1. Heusler Rh$_2$CuSn (Fm$\bar{3}$m, #225): DFT-PBEsol single-crystal elastic constant C44 112.5 GPa, isotropic Poisson ratio (VRH) 0.342, polycrystalline longitudinal sound velocity 5.188 km s⁻¹, polycrystalline shear wave velocity 2.542 km s⁻¹, elastic Debye temperature θ$_D$ 349.4 K
2. MoCu$_2$Au$_2$ (P$\bar{3}$m1, #164): EAM (force field) single-crystal elastic constant C44 29.75 GPa, isotropic Poisson ratio (VRH) 0.395
3. MgYAu$_2$ (Fm$\bar{3}$m, #225): DFT (LDA) single-crystal elastic constant C44 19.69 GPa, isotropic Poisson ratio (VRH) 0.408, polycrystalline longitudinal sound velocity 3.489 km s⁻¹, polycrystalline shear wave velocity 1.377 km s⁻¹, elastic Debye temperature θ$_D$ 172.8 K
4. Cd$_3$HgSe$_2$Te$_2$ (P3m1, #156): rev-vdW-DF2 single-crystal elastic constant C44 9.42 GPa, isotropic Poisson ratio (VRH) 0.370, polycrystalline longitudinal sound velocity 3.040 km s⁻¹, polycrystalline shear wave velocity 1.381 km s⁻¹, elastic Debye temperature θ$_D$ 144.2 K
5. MgZrCu (P4/nmm, #129): PET-OMat-S (machine-learned potential) single-crystal elastic constant C44 45.80 GPa, isotropic Poisson ratio (VRH) 0.257, polycrystalline longitudinal sound velocity 4.712 km s⁻¹, polycrystalline shear wave velocity 2.696 km s⁻¹, elastic Debye temperature θ$_D$ 335.0 K
6. TaAgNi$_2$ (I4/mmm, #139): MACE-MPA-0 (machine-learned potential) single-crystal elastic constant C44 116.1 GPa, isotropic Poisson ratio (VRH) 0.344, polycrystalline longitudinal sound velocity 4.835 km s⁻¹, polycrystalline shear wave velocity 2.361 km s⁻¹, elastic Debye temperature θ$_D$ 325.8 K
7. In3AlO6 (R-3): DFT-PBEsol single-crystal elastic constant C44 70.41 GPa, isotropic Poisson ratio (VRH) 0.314, polycrystalline longitudinal sound velocity 6.396 km s⁻¹, polycrystalline shear wave velocity 3.334 km s⁻¹, elastic Debye temperature θ$_D$ 486.9 K
8. Lu$_2$N (R$\bar{3}$m, #166): PET-OMat-S (machine-learned potential) single-crystal elastic constant C44 19.79 GPa, isotropic Poisson ratio (VRH) 0.285, polycrystalline longitudinal sound velocity 3.584 km s⁻¹, polycrystalline shear wave velocity 1.964 km s⁻¹, elastic Debye temperature θ$_D$ 244.3 K
9. CsZnScF$_6$ (P312, #149): SevenNet-l3i5 (machine-learned potential) single-crystal elastic constant C44 9.09 GPa, isotropic Poisson ratio (VRH) 0.327, polycrystalline longitudinal sound velocity 3.590 km s⁻¹, polycrystalline shear wave velocity 1.822 km s⁻¹, elastic Debye temperature θ$_D$ 225.7 K
10. LaZnSi (P6$_3$/mmc, #194): PET-OMat-S (machine-learned potential) single-crystal elastic constant C44 59.54 GPa, isotropic Poisson ratio (VRH) 0.205, polycrystalline longitudinal sound velocity 5.071 km s⁻¹, polycrystalline shear wave velocity 3.090 km s⁻¹, elastic Debye temperature θ$_D$ 359.3 K
11. Ca3PBr3 (Pm-3m): DFT-PBEsol single-crystal elastic constant C44 18.55 GPa, isotropic Poisson ratio (VRH) 0.235, polycrystalline longitudinal sound velocity 4.733 km s⁻¹, polycrystalline shear wave velocity 2.785 km s⁻¹, elastic Debye temperature θ$_D$ 302.9 K
12. CuInSn (P4$_2$/mmc, #131): PET-MAD-S 1.6 (machine-learned potential) single-crystal elastic constant C44 18.12 GPa, isotropic Poisson ratio (VRH) 0.345, polycrystalline longitudinal sound velocity 3.449 km s⁻¹, polycrystalline shear wave velocity 1.678 km s⁻¹, elastic Debye temperature θ$_D$ 201.9 K
13. CaHf$_2$Pt$_2$ (I4/mmm, #139): PET-OMat-S (machine-learned potential) single-crystal elastic constant C44 30.18 GPa, isotropic Poisson ratio (VRH) 0.353, polycrystalline longitudinal sound velocity 3.672 km s⁻¹, polycrystalline shear wave velocity 1.752 km s⁻¹, elastic Debye temperature θ$_D$ 206.5 K
14. HfRu2Sb (P4/mmm): PET-MAD-S 1.6 (machine-learned potential) single-crystal elastic constant C44 65.72 GPa, isotropic Poisson ratio (VRH) 0.307, polycrystalline longitudinal sound velocity 4.650 km s⁻¹, polycrystalline shear wave velocity 2.455 km s⁻¹, elastic Debye temperature θ$_D$ 320.1 K
15. Cd$_2$Hg$_2$ZnS$_5$ (I$\bar{4}$m2, #119): Stillinger-Weber (force field) single-crystal elastic constant C44 24.34 GPa, isotropic Poisson ratio (VRH) 0.326, polycrystalline longitudinal sound velocity 4.201 km s⁻¹, polycrystalline shear wave velocity 2.135 km s⁻¹, elastic Debye temperature θ$_D$ 247.6 K
16. Pd4CuGaAs (P4/mmm): SevenNet-0 (machine-learned potential) single-crystal elastic constant C44 36.70 GPa, isotropic Poisson ratio (VRH) 0.406, polycrystalline longitudinal sound velocity 4.281 km s⁻¹, polycrystalline shear wave velocity 1.706 km s⁻¹, elastic Debye temperature θ$_D$ 231.0 K
17. ordered Pd$_2$Ge$_{0.5}$Si$_{0.5}$ (P4/mmm, #123): DFT-PBEsol single-crystal elastic constant C44 54.23 GPa, isotropic Poisson ratio (VRH) 0.354, polycrystalline longitudinal sound velocity 5.103 km s⁻¹, polycrystalline shear wave velocity 2.423 km s⁻¹, elastic Debye temperature θ$_D$ 324.7 K
18. Ta$_2$SiC (R$\bar{3}$m, #166): PET-MAD-S 1.6 (machine-learned potential) (remark: doubtful: the cell is unstable against strain in DFT) single-crystal elastic constant C44 86.29 GPa, isotropic Poisson ratio (VRH) 0.328, polycrystalline longitudinal sound velocity 5.083 km s⁻¹, polycrystalline shear wave velocity 2.573 km s⁻¹, elastic Debye temperature θ$_D$ 358.6 K
19. ZnCo$_3$Ge$_2$ (P6/mmm, #191): MACE-MPA-0 (machine-learned potential) single-crystal elastic constant C44 68.67 GPa, isotropic Poisson ratio (VRH) 0.285, polycrystalline longitudinal sound velocity 5.712 km s⁻¹, polycrystalline shear wave velocity 3.133 km s⁻¹, elastic Debye temperature θ$_D$ 430.6 K
20. CuGa3P2Se2 (P-4m2): PET-OMAD-S (machine-learned potential) single-crystal elastic constant C44 48.09 GPa, isotropic Poisson ratio (VRH) 0.289, polycrystalline longitudinal sound velocity 4.963 km s⁻¹, polycrystalline shear wave velocity 2.703 km s⁻¹, elastic Debye temperature θ$_D$ 326.6 K
21. KGeP (P3m1, #156): PET-OMat-S+D3(BJ) (machine-learned potential) single-crystal elastic constant C44 19.13 GPa, isotropic Poisson ratio (VRH) 0.247, polycrystalline longitudinal sound velocity 4.516 km s⁻¹, polycrystalline shear wave velocity 2.617 km s⁻¹, elastic Debye temperature θ$_D$ 296.6 K
22. Ca$_2$PdZnP$_2$ (P$\bar{6}$m2, #187): MACE-MPA-0 (machine-learned potential) single-crystal elastic constant C44 24.12 GPa, isotropic Poisson ratio (VRH) 0.293, polycrystalline longitudinal sound velocity 4.703 km s⁻¹, polycrystalline shear wave velocity 2.543 km s⁻¹, elastic Debye temperature θ$_D$ 310.2 K
23. CuBS2 (I-42d): PET-OMAD-S (machine-learned potential) single-crystal elastic constant C44 79.33 GPa, isotropic Poisson ratio (VRH) 0.278, polycrystalline longitudinal sound velocity 7.027 km s⁻¹, polycrystalline shear wave velocity 3.898 km s⁻¹, elastic Debye temperature θ$_D$ 539.6 K
24. Ta$_2$Ti$_2$CN$_3$ (P3m1, #156): MACE-MPA-0 (machine-learned potential) single-crystal elastic constant C44 41.98 GPa, isotropic Poisson ratio (VRH) 0.344, polycrystalline longitudinal sound velocity 6.581 km s⁻¹, polycrystalline shear wave velocity 3.207 km s⁻¹, elastic Debye temperature θ$_D$ 488.7 K
25. KLu$_2$FeO$_6$ (R$\bar{3}$, #148): CHGNet 0.3.0+D3(BJ) (machine-learned potential) single-crystal elastic constant C44 26.36 GPa, isotropic Poisson ratio (VRH) 0.312, polycrystalline longitudinal sound velocity 4.324 km s⁻¹, polycrystalline shear wave velocity 2.261 km s⁻¹, elastic Debye temperature θ$_D$ 314.1 K
26. LiHfIrSi (F$\bar{4}$3m, #216): DFT-PBEsol single-crystal elastic constant C44 109.4 GPa, isotropic Poisson ratio (VRH) 0.298, polycrystalline longitudinal sound velocity 4.946 km s⁻¹, polycrystalline shear wave velocity 2.653 km s⁻¹, elastic Debye temperature θ$_D$ 362.5 K
27. delafossite CuAlO$_2$ (R$\bar{3}$m, #166): DFT-r2SCAN single-crystal elastic constant C44 41.66 GPa, isotropic Poisson ratio (VRH) 0.296, polycrystalline longitudinal sound velocity 7.747 km s⁻¹, polycrystalline shear wave velocity 4.168 km s⁻¹, elastic Debye temperature θ$_D$ 645.2 K
28. NaLiSe (F-43m): DFT-PBEsol single-crystal elastic constant C44 9.84 GPa, isotropic Poisson ratio (VRH) 0.310, polycrystalline longitudinal sound velocity 4.116 km s⁻¹, polycrystalline shear wave velocity 2.161 km s⁻¹, elastic Debye temperature θ$_D$ 256.3 K
29. KCuC$_2$ (P4/mmm, #123): SevenNet-l3i5 (machine-learned potential) single-crystal elastic constant C44 1.02 GPa, isotropic Poisson ratio (VRH) 0.327
30. YVN2 (P63/mmc): DFT-PBEsol single-crystal elastic constant C44 156.0 GPa, isotropic Poisson ratio (VRH) 0.234, polycrystalline longitudinal sound velocity 8.268 km s⁻¹, polycrystalline shear wave velocity 4.872 km s⁻¹, elastic Debye temperature θ$_D$ 726.5 K
31. BaCaZn$_2$Ge$_2$ (P$\bar{3}$m1, #164): PET-OMat-S (machine-learned potential) single-crystal elastic constant C44 30.94 GPa, isotropic Poisson ratio (VRH) 0.214, polycrystalline longitudinal sound velocity 3.989 km s⁻¹, polycrystalline shear wave velocity 2.405 km s⁻¹, elastic Debye temperature θ$_D$ 271.0 K
32. Au$_2$CuZn$_4$ (R$\bar{3}$m, #166): PET-MAD-S 1.6 (machine-learned potential) single-crystal elastic constant C44 12.88 GPa, isotropic Poisson ratio (VRH) 0.437, polycrystalline longitudinal sound velocity 3.260 km s⁻¹, polycrystalline shear wave velocity 1.093 km s⁻¹, elastic Debye temperature θ$_D$ 147.3 K